First-principles data

When ordered CoGe0.5Si0.5 in P21 (under uniaxial strain of -0.5% in the [001] direction) is calculated with revPBE, the D(E) averaged from about 0.4 eV below to about 0.4 eV above E_F is 0.439 states/eV per atom.
When Ni2FeCrP2 in P-62m (+3% biaxial strain in (0001), no Poisson relaxation) is calculated with PBE, the D(E) averaged from about 0.4 eV below to about 0.4 eV above E_F is 0.754 states/eV per atom, the spin polarisation in the vicinity of the Fermi level is -22.77 %, the largest single-site spin moment (m_max) is 2.558 Bohr magnetons and the mean in-plane stress σ_∥ (positive = tensile) is 8.732 GPa.
When Al8MoTi3 in Amm2 (+1.5% strain along [100], no Poisson relaxation) is calculated with TPSS, the D(E) averaged from about 0.4 eV below to about 0.4 eV above E_F is 0.558 states/eV per atom.
When ReMo2WS8 in P3m1 (under +4.5% shear between [1-100] and [11-20]) is calculated with PBE+D3(BJ), the D(E) averaged from about 0.4 eV below to about 0.4 eV above E_F is 0.257 states/eV per atom, the strain energy is 8.488 meV per atom and the stress in shear is 3.436 GPa.
When NiCoMn2 in Pmmm (biaxial ε_∥ = +1%, (001) plane) is calculated with AM05, the D(E) averaged from about 0.4 eV below to about 0.4 eV above E_F is 1.314 states/eV per atom and the largest single-site spin moment (m_max) is 2.213 Bohr magnetons.
We ran PBE on NiCo4V3Si4 in Pm (biaxial ε_∥ = -2.4%, (001) plane) and found that its D(E) averaged from about 0.4 eV below to about 0.4 eV above E_F is 0.923 states/eV per atom, its spin polarisation in the vicinity of the Fermi level is 3.85 %, its largest single-site spin moment (m_max) is 0.665 Bohr magnetons, its strain energy is 13.69 meV per atom and its mean in-plane stress σ_∥ (positive = tensile) is -7.931 GPa.
We ran PBEsol on Ti8N5 in P-4m2 (biaxial ε_∥ = -0.75%, (100) plane) and found that its D(E) averaged from about 0.4 eV below to about 0.4 eV above E_F is 0.548 states/eV per atom, its strain energy is 1.540 meV per atom and its mean in-plane stress σ_∥ (positive = tensile) is -2.903 GPa.
When NiRhCo2P2 in P-62m (at p = 5 GPa) is calculated with PBE (remark: doubtful), the D(E) averaged from about 0.4 eV below to about 0.4 eV above E_F is 0.789 states/eV per atom and the spin polarisation in the vicinity of the Fermi level is -30.52 %.
When W2TaCN2 in P3m1 (at p = 2 GPa) is calculated with PBE, the D(E) averaged from about 0.4 eV below to about 0.4 eV above E_F is 0.500 states/eV per atom.
We ran GFN1-xTB (tight binding) on MoW2NbS8 in Pmm2 (biaxial ε_∥ = +2%, (010) plane) and found that its D(E) averaged from about 0.4 eV below to about 0.4 eV above E_F is 0.312 states/eV per atom, its strain energy is 8.345 meV per atom and its mean in-plane stress σ_∥ (positive = tensile) is 3.587 GPa.
We ran PBEsol on VTiO4 in Pmn21 (biaxial ε_∥ = +0.5%, (001) plane) and found that its D(E) averaged from about 0.4 eV below to about 0.4 eV above E_F is 0.352 states/eV per atom, its spin polarisation in the vicinity of the Fermi level is 87.23 %, its largest single-site spin moment (m_max) is 0.767 Bohr magnetons, its strain energy is 0.469 meV per atom and its mean in-plane stress σ_∥ (positive = tensile) is 1.618 GPa.
When LaNi2Zn in P63/mmc is calculated with PBE (remark: doubtful: the average over energy may be far from the value at the Fermi level itself, and can even change the other way), the D(E) averaged from about 0.4 eV below to about 0.4 eV above E_F is 0.622 states/eV per atom.
When TiMoSe3Te in P21/m is calculated with revPBE, the D(E) averaged from about 0.4 eV below to about 0.4 eV above E_F is 0.338 states/eV per atom.
We ran PBE on ReTaS2Te2 in Imm2 (biaxial ε_∥ = +3%, (010) plane) and found that its D(E) averaged from about 0.4 eV below to about 0.4 eV above E_F is 0.505 states/eV per atom.
When Pb3Y5 in P63/mcm is calculated with PBEsol, the D(E) averaged from about 0.4 eV below to about 0.4 eV above E_F is 0.683 states/eV per atom.
We ran PBE on CuAu-I-type PdMn (remark: doubtful: the run may have ended in a false, metastable or unconverged electronic or spin state) and found that its D(E) averaged from about 0.4 eV below to about 0.4 eV above E_F is 0.477 states/eV per atom.